First-principles data

Task: estimate the r2SCAN+rVV10 result for amorphous Hf55Mg40La5 oxide (remark: a learned potential made the glass; this method failed its lab check; its conductivities tend to be low).
Answer: Allen-Feldman thermal conductivity at 300 K 0.838 W/(m K) and thermal diffusivity at 300 K 0.329 mm²/s